Simulation summary

| formula | space group | functional | result |
|---|---|---|---|
| LaCu2Ge2 | P4/nmm | r2SCAN | D(E<sub>F</sub>) 0.36 per eV per atom |
| Sr2IrO4 | I4/mmm | r2SCAN | avg. spin mag. moment per Ir (own + induced) 0.91 μ_B |
| HoLu2N3 | P-3m1 | r2SCAN | energy separation between the two highest valence bands 0.00 eV |
| IrSbAs | P21/c | r2SCAN | average net Bader charge per Ir atom -0.56 e; average net Bader charge per Sb atom 0.57 e; average net Bader charge per As atom -0.01 e |
| GeSb4Se7 | P-3m1 | r²SCAN shifted to the HSE06 gap + SOC | calculated absorption onset relative to the band gap 0.32 eV; E<sub>onset</sub> (direct absorption, α = 10/μm) 1.18 eV; direct optical absorption coefficient α at λ = 589 nm 76 per μm; ideal solar cell efficiency for a 0.5 μm thick absorber with direct absorption only 4.0 % |
| monoclinic C<sub>2</sub>H<sub>12</sub>ClNNa<sub>2</sub>O<sub>8</sub>P<sub>2</sub> | P2<sub>1</sub>/m | r²SCAN+rVV10 | hull distance 76 meV atom⁻¹; cohesive energy 4.16 eV atom⁻¹; density 1.93 g cm⁻³ |
| monoclinic Ca<sub>4</sub>In<sub>3</sub>Ge<sub>4</sub> | C2/m | r2SCAN | shear modulus of elasticity 28.0 GPa; modulus of elasticity 70.5 GPa; Poisson's coefficient ν 0.26; density 4.92 g cm⁻³; K 49.2 GPa; universal elastic anisotropy index 0.21 |
| monoclinic LiAgPu<sub>2</sub>Se<sub>4</sub> | P2/m | r2SCAN | magnetic moment 1.25 Bohr magnetons per atom |
| tetragonal YZnAl<sub>3</sub> | I4mm | r2SCAN | shear modulus of elasticity 47.5 GPa; modulus of elasticity 120 GPa; Poisson's coefficient ν 0.26; density 4.16 g cm⁻³; K 83.9 GPa; universal elastic anisotropy index 0.15 |
| orthorhombic K<sub>2</sub>MgHF<sub>3</sub> | Immm | r2SCAN | conduction-band effective mass 0.81 m₀ |
| Y4Mg | R-3m | r2SCAN | interband ε<sub>2</sub> at 3 eV 9.5; interband ε<sub>2</sub> at 5 eV 3.0 |
| monoclinic RbTlAgF<sub>3</sub> | P2<sub>1</sub>/m | r2SCAN | V/N 18.2 Å³/atom |
| tetragonal LaAsO<sub>4</sub> | I4<sub>1</sub>/amd | r²SCAN shifted to the HSE06 gap | E<sub>onset</sub> (direct absorption, α = 1/μm) 6.43 eV; calculated absorption onset relative to the band gap 0.33 eV; E<sub>onset</sub> (direct absorption, α = 10/μm) 7.17 eV; direct optical absorption coefficient α at λ = 589 nm 0.00 per μm; ideal solar cell efficiency for a 0.5 μm thick absorber with direct absorption only 0.0 % |
| tetragonal Na<sub>3</sub>NpF<sub>8</sub> | I4/mmm | r²SCAN+U | magnetisation μ<sub>0M</sub> 0.15 T |
| monoclinic ScAg<sub>3</sub>Au | Cm | r2SCAN | calculated electronic band gap E<sub>g</sub> with SOC included 0.00 eV |
| monoclinic BaLaPd<sub>2</sub> | P2<sub>1</sub>/m | r2SCAN | Pd 4d orbital occupancy per atom 9.4; mean energy of the filled palladium 4d states measured from the Fermi level -3.11 eV |
| triclinic C<sub>10</sub>H<sub>24</sub>CoN<sub>2</sub>O<sub>16</sub>S<sub>2</sub> | P-1 | r²SCAN+U+rVV10 | cobalt site moment 2.62 μ_B |
| FrAcF4 | P4/mmm | r2SCAN | hole eff. mass (ab plane) 5.8 m₀; hole effective mass along [001] 1.4 m₀ |
| orthorhombic BaCo(SeO<sub>3</sub>)<sub>2</sub> | Pnma | r²SCAN+U | O 2p orbital occupancy per atom 5.0; barycentre of the filled part of the O 2p band referenced to the valence band edge E<sub>v</sub> -3.08 eV |
| tetragonal MgFeTiO<sub>4</sub> | P4<sub>1</sub> | r²SCAN+U | hole eff. mass (ab plane) 38 m₀; hole effective mass along [001] 16 m₀ |
| tetragonal LaPdAlGe<sub>2</sub> | I-4m2 | r2SCAN | interband ε<sub>2</sub> averaged over 800–2500 nm 28 |
| orthorhombic YTeBr | Pmmn | r²SCAN+rVV10 | formation enthalpy -1.87 eV atom⁻¹ |
| monoclinic CsUBS<sub>4</sub> | P2<sub>1</sub>/m | r2SCAN | m<sub>e</sub>*[100] 2.9 m₀; effective electron mass in the b direction 4.2 m₀ |
| MgAuP | P3m1 | r2SCAN | formation enthalpy -0.44 eV atom⁻¹ |